Calculated properties

The reaction Ru(tmm)(CO)3 → C7H5O3Ru* + H* (by C-H scission; Ru(tmm)(CO)3 = tricarbonyl(trimethylenemethane)ruthenium) at a full inhibitor layer of diethyl disulfide (bound by Et2S2 → 2 C2H5S*; 2.5 per nm²) on clean (0001) facet of Ru (1.57 nm² surface unit cell) was studied in r2SCAN+rVV10 (remark: an unconfirmed saddle; the inhibitors move aside, over an unknown barrier), where its reacting C-H distance at the transition state equals 1.63 angstrom, its reacting H-Ru distance at the transition state equals 1.65 angstrom and its reacting C-Ru distance at the transition state equals 2.07 angstrom.

Within r2SCAN+rVV10, the reaction HfCp(NMe2)3 → C11H22HfN3* + H* (by C-H scission; HfCp(NMe2)3 = (cyclopentadienyl)tris(dimethylamido)hafnium) at a full inhibitor layer of benzenethiol (bound by PhSH → C6H5S* + ½ H2; 2.0 per nm²), less one molecule per cell, on clean (110) facet of W (1.48 nm² surface unit cell) is found to have a reacting C-H distance at the transition state of 1.54 angstrom, a reacting H-W distance at the transition state of 1.84 angstrom and a reacting C-W distance at the transition state of 2.37 angstrom.